DFT results

- amorphous InGaZnO4 with a low mass density of 5.24 g cm⁻³, O atom (bonded to 2 In, 1 Ga and 1 Zn; 2.79 Å from the defect) at interstitial H (charge -1; as H on metal; nearest metals In at 1.8 Å, Zn at 2.0 Å, Zn at 2.4 Å, Zn at 2.5 Å and In at 3.2 Å): r2SCAN meta-GGA (remark: not checked against measurements; a learned potential made the glass; usually not the lowest form at this charge; without the cell's charged background, about 0.2 eV higher per unit of positive charge; with the core hole its sign may differ) initial-state ΔBE(O 1s) vs. the O mean in the defect-free film -0.33 eV, initial-state oxygen 1s core-electron binding energy minus that of the same atom without the defect -0.34 eV